Simulation summary

| Formula | System | Method | Remark | Reaction energy ΔE_r to the isolated products [eV] | Surface reaction energy excluding product desorption [eV] | E_des of the gaseous product [eV] |
|---|---|---|---|---|---|---|
| otherwise clean Si(001)-2×1 at ε∥ = −3.0% | reaction H* + H* → H2(g) (recombinative desorption) at neighbouring atoms of two dimers in one row (Si-H and Si-H), 2.22 nm² cell | HSE06-D3(BJ)//r2SCAN+rVV10 | not checked against measurements; a state with two lone dangling bonds may have a lower, spin-polarized form | 1.72 | 1.61 | 0.11 |